First-principles data

r²SCAN run on Rh (Fm-3m), S trapped at a vacancy, S next to 8 Rh finished: Bader charge of S = -0.34 e, Bader volume of S = 13.6 Å³
r²SCAN on r²SCAN+rVV10 geometries run on hydroxylated m-HfO2(-111) slab with 2.3 singly coordinated and 2.3 bridge-bonded OH groups per nm² of surface, S atom (bonded to 2 H, and to Hf of the surface; donating an H bond to O) of intact adsorbed H2S, adsorption density 0.76 nm⁻² finished: Bader charge of S (ground state) = -0.28 e, Bader charge of S (with the core hole, counting its charge) = -0.19 e, adsorbate's gain of Bader electrons with the core hole (which overstates the charge transfer) = 0.25
r²SCAN on r²SCAN+rVV10 geometries run on clean (100) surface of silicon with p(2×2) ordering of buckled dimers, S atom (bonded to H and C, and to Si of the surface) of intact adsorbed EtSH, adsorption density 0.85 nm⁻² (remark: at best metastable, as a reacted form is lower) finished: Bader charge of S (ground state) = -0.21 e, Bader charge of S (with the core hole, counting its charge) = -0.22 e, adsorbate's gain of Bader electrons with the core hole (which overstates the charge transfer) = 0.45
r²SCAN run on tungstenite (tungsten disulfide) (P63/mmc), vacancy on the tungsten sublattice, 2H structure, lattice parameters fixed at measured values, net charge 0 finished: Bader charge of S (mean over 6 atoms 2.4 Å from the defect's centre) = -0.59 e, Bader charge of W (mean over 6 atoms 3.2 Å from the defect's centre) = 1.47 e, Bader charge of S (mean over 4 atoms 3.9 Å from the defect's centre) = -0.68 e
r²SCAN on r²SCAN+rVV10 geometries run on adsorbate-free CoSi2(111) cut to expose an intact Si-Co-Si sandwich layer, S atom (bonded to 2 H, and to Co of the surface) of intact adsorbed H2S, adsorption density 0.91 nm⁻² (remark: at best metastable, as a reacted form is lower) finished: Bader charge of S (ground state) = 0.08 e, Bader charge of S (with the core hole, counting its charge) = -0.18 e, adsorbate's gain of Bader electrons with the core hole (which overstates the charge transfer) = 0.70
r²SCAN on r²SCAN+rVV10 geometries run on adsorbate-free Cu(111), S atom (in CH3S; bonded to C, and to 2 Cu of the surface; one of 2 alike) of reacted Me2S2 (split into 2 × CH3S (on Cu)), adsorption density 1.14 nm⁻² (remark: other products may be lower) finished: Bader charge of S (ground state) = -0.39 e, Bader charge of S (with the core hole, counting its charge) = -0.30 e, adsorbate's gain of Bader electrons with the core hole (which overstates the charge transfer) = 0.72
r²SCAN run on 2H-molybdenum disulphide (P63/mmc), complex of an oxygen-on-sulfur substitution and a vacancy on the sulfur sublattice, 2H polytype, at the measured lattice, charge 0, atom: S with 3 Mo at 2.40 to 2.43 Å, 3.1 Å from the defect finished: Bader charge of S (ground state) = -0.61 e, change in the Bader charge of S (from the perfect crystal) = 0.02 e
r²SCAN on r²SCAN+rVV10 geometries run on (0001)-oriented hexagonal La2O3 with a hydroxylated surface carrying 10.0 OH sites per nm², S atom (in C2H5S; bonded to C, and to La of the surface; accepting 4 H bonds from O) of reacted EtSH (split into C2H5S (on La) and H (on O)), adsorption density 0.83 nm⁻² (remark: one of several forms of this termination; the surface is metastable, as it has a lower form; other products may be lower) finished: Bader charge of S (ground state) = -0.67 e
r²SCAN run on alpha-quartz silica (P3221), complex of a sulfur-on-oxygen substitution and a tin-on-silicon substitution, charge 0, atom: S with 1 Si at 2.08 Å and 1 Sn at 2.31 Å, part of the defect finished: Bader charge of S (ground state) = -1.05 e
r²SCAN run on gallium nitride (P63mc), S_N at the (0001) extrinsic stacking fault, charge state +1 finished: Bader charge of S (on the site nearest the fault plane) = -1.04 e, distance from S to its nearest atom (on the site nearest the fault plane) = 2.249 Å, Bader charge of S (far from the fault) = -1.06 e, distance from S to its nearest atom (far from the fault) = 2.252 Å
r²SCAN run on IrAl (Pm-3m), S bound to the Ir vacancy, sulfur with 8 Al and 1 Ir in its coordination shell (remark: the real crystal is probably full of vacancies, unlike this ideal one) finished: Bader charge of S = -1.55 e, Bader volume of S = 17.9 Å³
r²SCAN on r²SCAN+rVV10 geometries run on bare Co(0001), S atom (in CH3O2S; bonded to 2 O and C, and to Co of the surface) of reacted MeSO3H (split into CH3O2S (on Co) and OH (on Co)), coverage 1.19 per nm² (remark: other products may be lower) finished: Bader charge of S (ground state) = 1.81 e, Bader charge of S (with the core hole, counting its charge) = 1.15 e, adsorbate's gain of Bader electrons with the core hole (which overstates the charge transfer) = 0.73
r²SCAN on r²SCAN+rVV10 geometries run on bare AlN(10-10), S atom (in C2H5S; bonded to C, and to 2 Al of the surface) of reacted EtSH (split into C2H5S (on Al) and H (on N)), coverage 1.08 per nm² (remark: other products may be lower) finished: Bader charge of S (ground state) = -0.86 e, Bader charge of S (with the core hole, counting its charge) = -0.50 e, adsorbate's gain of Bader electrons with the core hole (which overstates the charge transfer) = 0.24
r²SCAN on r²SCAN+rVV10 geometries run on hydroxylated monoclinic ZrO2(-111), with 4.5 bridging OH per nm², S atom (in CH3S; bonded to C, and to Zr of the surface; accepting an H bond from O) of reacted MeSH (split into CH3S (on Zr) and H (on O)), coverage 0.75 per nm² (remark: other products may be lower) finished: Bader charge of S (ground state) = -0.56 e, Bader charge of S (with the core hole, counting its charge) = -0.29 e, adsorbate's gain of Bader electrons with the core hole (which overstates the charge transfer) = 0.31
r²SCAN (VASP) run on aluminum (Fm-3m), S_Al at the ISF on the (111) plane finished: Bader charge of S (on the site nearest the fault plane) = -1.8 e, shortest S-Al distance (on the site nearest the fault plane) = 2.336 Å, displacement of S off its site (on the site nearest the fault plane) = 0.87 Å, Bader charge of S (far from the fault) = -1.8 e, shortest S-Al distance (far from the fault) = 2.360 Å, displacement of S off its site (far from the fault) = 0.64 Å
r²SCAN on r²SCAN+rVV10 geometries run on bare Ir(111), S atom (bonded to H and C, and to Ir of the surface) of intact adsorbed BuSH, coverage 0.98 per nm² finished: Bader charge of S (ground state) = 0.13 e, Bader charge of S (with the core hole, counting its charge) = -0.08 e, adsorbate's gain of Bader electrons with the core hole (which overstates the charge transfer) = 0.68
r²SCAN on r²SCAN+rVV10 geometries run on adsorbate-free Ru(0001), S atom (in CH3S; bonded to C, and to 3 Ru of the surface) of reacted MeSH (split into CH3S (on Ru) and H (on Ru)), adsorption density 0.99 nm⁻² (remark: other products may be lower) finished: Bader charge of S (ground state) = -0.31 e, Bader charge of S (with the core hole, counting its charge) = -0.35 e, adsorbate's gain of Bader electrons with the core hole (which overstates the charge transfer) = 0.90
r²SCAN on r²SCAN+rVV10 geometries run on Mo(110), with half a layer of O in threefold hollows (2×1), S atom (bonded to H and C, and to 2 Mo of the surface) of intact adsorbed HexSH, coverage 0.89 per nm² (remark: at best metastable, as a reacted form is lower) finished: Bader charge of S (ground state) = -0.11 e, Bader charge of S (with the core hole, counting its charge) = -0.27 e, adsorbate's gain of Bader electrons with the core hole (which overstates the charge transfer) = 0.73